compound; symmetry; case; method; mean surface energy [J/m²]; mean tensile surface stress averaged over directions [N/m]
intermetallic Ba3Ga2Al3(10-10) slab; P63/mmc; 2 Ba termination above 2 Al and, on the other side, 2 Al termination above Ba2Ga2Al; DFT-r2SCAN; 0.67; 0.5
beta-PaH3; Pm-3n; (210) surface, ending in 2 H over H and, on the other side, ending in 4 H over PaH; DFT-r2SCAN; 1.24; 0.9